Simulation summary

## Ca2MgTe3 (calcium magnesium telluride) (P-3m1, No. 164)
WC results
harmonic mean of the directional hole effective masses: 0.333 mₑ

## Be4 O3 Se1 (P-43m, No. 215)
r²SCAN+D4 results
remark: doubtful
harmonic mean of the directional hole effective masses: 0.749 mₑ

## ZnAc2O4 (zinc actinium oxide) (I4/mmm, No. 139)
DFT (PBEsol) results
harmonic mean of the directional hole effective masses: 0.681 mₑ
Voigt–Reuss–Hill shear modulus: 66.46 GPa
Hill-averaged Young's modulus: 173.3 GPa
C11: 242.1 GPa
C12: 91.95 GPa

## RbLiSnCl6 (rubidium lithium tin chloride) (P312, No. 149)
r²SCAN+D3(BJ) results
remark: doubtful
harmonic mean of the directional hole effective masses: 5.470 mₑ

## LaInF6 (lanthanum indium fluoride) (R-3, No. 148)
DFT (r2SCAN) results
remark: doubtful
harmonic mean of the directional hole effective masses: 1.399 mₑ

## LiCuAl2Se4 (lithium copper aluminum selenide) (I-42m, No. 121)
DFT (r2SCAN) results
remark: doubtful
harmonic mean of the directional hole effective masses: 0.780 mₑ

## Mg1 Se3 Te2 Zn4 (Cm, No. 8)
DFT (r2SCAN) results
harmonic mean of the directional hole effective masses: 0.311 mₑ

## Cd4SSe2Te (Amm2)
DFT (r2SCAN) results
harmonic mean of the directional hole effective masses: 0.243 mₑ

## Fr2MoCuI6 (francium molybdenum copper iodide) (Fm-3m, No. 225)
EV93 results
remark: not the ground state
harmonic mean of the directional hole effective masses: 2.157 mₑ
maximum local spin moment: 2.564 Bohr magnetons

## Ca2AuAs (R3m)
DFT (r2SCAN) results
remark: doubtful
harmonic mean of the directional hole effective masses: 0.977 mₑ

## Br6 Ge2 Sn1 (C2/m, No. 12)
optB88-vdW results
remark: doubtful
harmonic mean of the directional hole effective masses: 1.557 mₑ

## Al1 Cu1 S1 Te1 (I212121, No. 24)
vdW-DF2 results
remark: doubtful
harmonic mean of the directional hole effective masses: 0.338 mₑ

## Al4 As1 Ga1 P4 (R3m, No. 160)
PBEsol+D3(BJ) results
harmonic mean of the directional hole effective masses: 0.323 mₑ

## Li3PTe4 (P-43m)
MVS results
harmonic mean of the directional hole effective masses: 1.452 mₑ

## MgHgIn2F10 (P-1)
DFT (PBEsol) results
remark: doubtful
harmonic mean of the directional hole effective masses: 5.305 mₑ

## Mg1 S1 Se4 Zn4 (R3m, No. 160)
DFT (PBEsol) results
harmonic mean of the directional hole effective masses: 0.311 mₑ
Voigt–Reuss–Hill shear modulus: 24.94 GPa
Hill-averaged Young's modulus: 66.07 GPa
C11: 103.3 GPa
C12: 44.64 GPa

## Al3 As1 P2 (P63mc, No. 186)
DFT (r2SCAN) results
harmonic mean of the directional hole effective masses: 0.382 mₑ

## RbCs2As (Fm-3m)
DFT (LDA) results
remark: doubtful: the gap is so narrow that the bands may be inverted
harmonic mean of the directional hole effective masses: 0.753 mₑ

## Mg3GeSe4 (I-42m)
DFT (r2SCAN) results
harmonic mean of the directional hole effective masses: 0.770 mₑ

## Cd1 Mg1 Sb4 Si2 (I-4, No. 82)
mBEEF results
harmonic mean of the directional hole effective masses: 0.167 mₑ

## Cl1 F2 Rb1 (R-3m, No. 166)
DFT (r2SCAN) results
remark: doubtful
harmonic mean of the directional hole effective masses: 3.909 mₑ

## Ba1 Ca1 Ge4 Se10 (P1, No. 1)
DFT (r2SCAN) results
harmonic mean of the directional hole effective masses: 0.642 mₑ

## Li4AgAu3S4 (lithium silver gold sulfide) (C2/m, No. 12)
DFT (PBEsol) results
harmonic mean of the directional hole effective masses: 0.408 mₑ
Voigt–Reuss–Hill shear modulus: 11.34 GPa
Hill-averaged Young's modulus: 31.17 GPa
maximum zone-centre phonon frequency ω_max of the modelled cell: 402.9 cm^-1
E_mix (ref. LiAgS and LiAuS, both Cmme): -2.348 meV per atom
ν_VRH: 0.374

## S4 Si1 Sn1 (I-4, No. 82)
DFT (PBEsol) results
harmonic mean of the directional hole effective masses: 0.769 mₑ
Voigt–Reuss–Hill shear modulus: 12.00 GPa
Hill-averaged Young's modulus: 29.72 GPa
C11: 35.72 GPa
C12: -0.29 GPa

## Fr2NaGaF6 (francium sodium gallium fluoride) (Fm-3m, No. 225)
DFT (PBEsol) results
remark: doubtful
harmonic mean of the directional hole effective masses: 2.911 mₑ

## Al2 Au2 S1 Se3 (P1, No. 1)
mBEEF results
harmonic mean of the directional hole effective masses: 0.427 mₑ

## Ag2 Au2 Cs1 P2 Rb1 (C2, No. 5)
DFT (PBEsol) results
harmonic mean of the directional hole effective masses: 0.247 mₑ
Voigt–Reuss–Hill shear modulus: 5.80 GPa
Hill-averaged Young's modulus: 16.48 GPa
maximum zone-centre phonon frequency ω_max of the modelled cell: 436.4 cm^-1
E_mix (ref. RbCsAu4P2 and RbCsAg4P2, both I-4m2): -7.063 meV per atom
ν_VRH: 0.420

## Br1 Cl2 K1 (R-3m, No. 166)
DFT (r2SCAN) results
harmonic mean of the directional hole effective masses: 1.828 mₑ
Voigt–Reuss–Hill shear modulus: 3.80 GPa
Hill-averaged Young's modulus: 10.50 GPa
C11: 19.21 GPa
C12: 14.45 GPa

## Pb3ZnS2Se2 (R3m)
r²SCAN+SOC results
harmonic mean of the directional hole effective masses: 0.414 mₑ

## Al2 Cl1 Cu1 Se3 (Cm, No. 8)
DFT (r2SCAN) results
remark: doubtful
harmonic mean of the directional hole effective masses: 1.008 mₑ

## Pb1 S1 Se3 Zn3 (P3m1, No. 156)
MN15-L results
harmonic mean of the directional hole effective masses: 0.471 mₑ

## Ba1 Hf1 K2 S1 Se3 (P1, No. 1)
hybrid DFT (HSE06) results
remark: doubtful
harmonic mean of the directional hole effective masses: 2.138 mₑ